{"formula": "Pt(111) (clean surface)", "case": "surface Pt atom (bonded to 9 Pt, and to Cl of the adsorbate; level with the adsorbate-free surface's top heavy atom; one of 6 alike) beside the adsorbed product of the step WCl4* → WCl3* + Cl* (earlier: WCl5 dissociates at its bond to Cl), at a coverage of 0.94/nm²", "xc": "r²SCAN on r²SCAN+rVV10 geometries", "remark": "the program warned about the relaxation's electronic state; the product may have lower forms", "Bader charge of Pt (ground state) [e]": 0.06, "Bader charge of Pt (with the core hole, counting its charge) [e]": 0.10, "range of the initial-state Pt 4f7/2 shifts over the like atoms (highest less lowest) [eV]": 0.06}